Computed values

| formula | system | method | remark | result |
|---|---|---|---|---|
| O vacancy near the interface of SiO2 on the polar faces of 4H-SiC | 5.2 Å into the amorphous SiO2 from interface 1, the Si face, (0001), of 4H-SiC against SiO2, total charge 0, reaction: Si-Si + H2O → Si-OH + H-Si | r2SCAN+rVV10 | one path at one site in one model; not checked against measurements | forward activation energy 1.24 eV; reverse reaction barrier 3.18 eV; reaction energy (negative = exothermic) -1.94 eV |
| gaseous HfCpF2⁻ | singlet, anion of: (cyclopentadienyl)difluorohafnium | ωB97X-D3(BJ) | - | shortest distance from the central hafnium atom to a ligand carbon atom 2.463 Å; longest center-to-ligand Hf–C distance 2.603 Å; central atom–ligand distance d(Hf–F) 1.957 Å; minimum cyclopentadienyl–hafnium–fluorine angle 118 °; greatest angle between the Hf–Cp and Hf–F vectors 127 °; F–Hf–F valence angle 115 ° |